{"compound": "RhIrFe6Ti8", "space_group": "I4/mmm, no. 139", "method": "WC", "density of states within about 0.4 eV of the Fermi energy [states/eV per atom]": 0.760, "electron spin polarization in an energy window around EF [%]": 26.07, "max. atomic spin moment ms [μ_B]": 0.522}
{"compound": "Gd3HfO", "space_group": "P-4m2", "method": "PBEsol+U", "density of states within about 0.4 eV of the Fermi energy [states/eV per atom]": 0.904, "max. atomic spin moment ms [μ_B]": 6.989}